First-principles data

AgPtAu2Al4 (space group P2_1) by AM05 (remark: doubtful: it includes the strain energy of another functional's geometry) → E_form -0.43 eV per atom